| formula | symmetry | theory | formation energy per atom [eV/atom] |
|---|---|---|---|
| Ir₂InSn | P4/mmm | PBEsol | -0.03 |
| BaGa₂Se₄ | Cccm | BEEF-vdW | -1.13 |